Calculated properties

Ga2Al2P3As in P1, neutral As-on-P antisite (site 5 of 6), 32-atom cell, from the pure elements; MACE-MPA-0 (machine-learned potential); formation energy: 0.28 eV
monoclinic Ga₈S₂Se₃Te₃ in #8, neutral Ga vacancy defect (site 8 of 8), 32-atom host supercell, chemical potentials taken from the elemental phases; rVV10; formation energy: 2.25 eV
trigonal C₃Ge₂Sn₅ in #156, neutral Sn vacancy defect (site 5 of 5), 30-atom host supercell, chemical potentials taken from the elemental phases; optB88-vdW (remark: doubtful: it includes the strain energy of another functional's geometry); formation energy: -1.29 eV
tetragonal AgGa₄Ir₃La₂ in #115, neutral antisite La on the Ga sublattice (site 2 of 3), 30-atom host supercell, chemical potentials taken from the elemental phases; SevenNet-l3i5 (machine-learned potential); formation energy: 0.55 eV
monoclinic SSe₃TeZn₅ in #8, neutral antisite Te on the Se sublattice (site 2 of 3), 30-atom host supercell, chemical potentials taken from the elemental phases; GGA-PBEsol; formation energy: 0.69 eV
orthorhombic CdF₇TlZr in #63, neutral antisite Tl on the Zr sublattice, 40-atom host supercell, chemical potentials taken from the elemental phases; r2SCAN+rVV10 (remark: doubtful: it includes the strain energy of another functional's geometry); formation energy: 12.29 eV
Cd3HgZn2Te6 in P3m1, neutral Cu interstitial, 36-atom cell, from the pure elements; GGA-PBEsol (remark: doubtful); formation energy: 1.71 eV
cubic Cu₃O₄Sr in #223, neutral Cu vacancy defect, 32-atom host supercell, chemical potentials taken from the elemental phases; HSE (remark: doubtful: it includes the strain energy of another functional's geometry); formation energy: 0.55 eV
B7P4AsSb2 in Cm, neutral Sb vacancy (site 1 of 2), 28-atom cell, from the pure elements; HSE (remark: doubtful: it includes the strain energy of another functional's geometry); formation energy: 4.39 eV
TaNb2P3 in Cm, neutral Nb vacancy (site 4 of 4), 48-atom cell, from the pure elements; GGA-PBEsol (remark: doubtful: it relaxed to a cell whose proportions differ from the given one's by over 8%); formation energy: 4.80 eV
orthorhombic InOTi₃ in #63, neutral In vacancy defect, 30-atom host supercell, chemical potentials taken from the elemental phases; vdW-DF2 (remark: doubtful: it includes the strain energy of another functional's geometry); formation energy: 1.05 eV
tetragonal As₂ScY₂ in #127, neutral Sc vacancy defect, 30-atom host supercell, chemical potentials taken from the elemental phases; r²SCAN; formation energy: 1.82 eV